Simulation summary

compound	symmetry	case	method	result
CrZrHfN3	I4mm	-	SCAN	enthalpy of formation -1.61 eV atom⁻¹
Se	C2/m	-	PBE	Fermi-surface average of v_F 5.762 10⁵ m/s
Ru2GeSi	P2_1	at 3 GPa	PBEsol	cell volume per atom 13.3 Å³/atom
CoNiGeSi	P2_1	under uniaxial strain of +3% in the [010] direction	PBE	computed band gap 0.00 eV